## tetragonal TlInSe2 [I4/mcm], (110) surface
r²SCAN+rVV10 results
remark: may be polar
surface energy: 0.72 J/m2

## (2 0 1) Cd2Sn2SbP3 surface [C2]
DFT-r2SCAN results
surface energy: 0.58 J/m2

## (1 1 0) BaSi6N8 surface [Imm2]
r²SCAN+rVV10 results
surface energy: 2.07 J/m2

## Hf2ZnN [P63/mmc], (0001) surface
DFT-r2SCAN results
surface energy: 1.74 J/m2

## La2CoGaO6 [R-3], (01-18) surface, no spin
r²SCAN+U results
surface energy: 1.66 J/m2

## ilmenite-type MgSnO3 [R-3], (10-14) surface
r²SCAN+rVV10 results
surface energy: 1.50 J/m2

## (0 1 0) SrAg4Cd surface [Cmmm]
DFT-r2SCAN results
surface energy: 0.76 J/m2

## (10-10) ScTi surface [P-6m2]
DFT-r2SCAN results
surface energy: 1.50 J/m2

## (1 0 1) CuHg2AlTe4 surface [I-4]
r²SCAN+rVV10 results
surface energy: 0.45 J/m2

## (11-20) Hg5Te4S surface [P3m1]
r²SCAN+rVV10 results
surface energy: 0.19 J/m2

## (10-13) YZr2N3 surface [P-3m1]
DFT-r2SCAN results
surface energy: 1.77 J/m2

## Ag2InGaSe4 [I-4], (102) surface
r²SCAN+rVV10 results
surface energy: 0.50 J/m2

## (11-20) Ta8Ir surface [R-3]
r²SCAN+rVV10 results
surface energy: 3.29 J/m2

## Zn4Se3S [P-43m], (210) surface
DFT-r2SCAN results
surface energy: 0.77 J/m2

## Mg3N2 [Ia-3], (111) surface
DFT-r2SCAN results
surface energy: 1.24 J/m2

## (10-10) D019 Ti3Ga surface
DFT-PBEsol results
surface energy: 2.11 J/m2

## (0 1 0) KPbBP2O8 surface [Cc]
DFT-r2SCAN results
surface energy: 0.63 J/m2

## (3 0 -1) Mg2Sn2As3P surface [C2]
DFT-r2SCAN results
surface energy: 0.71 J/m2

## (1 0 1) chalcopyrite BeGeAs2 surface
DFT-r2SCAN results
surface energy: 0.97 J/m2

## (3 1 0) Ta2Si surface [I4/mcm]
DFT-r2SCAN results
surface energy: 3.08 J/m2

## (0001) Y2Mg3Zn3 surface [R3m]
DFT-r2SCAN results
surface energy: 1.11 J/m2

## (1 0 0) GdZnSi3 surface [I4mm]
r²SCAN+rVV10 results
surface energy: 0.69 J/m2

## ErUPt6 [P4/mmm], (001) surface
r²SCAN+rVV10 results
surface energy: 2.26 J/m2

## (10-11) Ba3MgRe2O9 surface [P-3m1]
DFT-r2SCAN results
remark: may be polar
surface energy: 1.16 J/m2